Task: estimate the rev-vdW-DF2//r2SCAN+rVV10 result for the reaction SiHCl3(g) → SiHCl2* + Cl* (dissociative adsorption) at two neighbouring rebonded atoms at a step's foot (bare Si and bare Si) on Si(001)-(2×1):H surface with SB steps of the rebonded type, bare only at the reaction site (surface supercell of 4.73 nm²) (remark: not checked against measurements).
Answer: E$_{ads}$ before reaction (negative = bound) -0.41 eV and reaction energy relative to the separated reactants -2.52 eV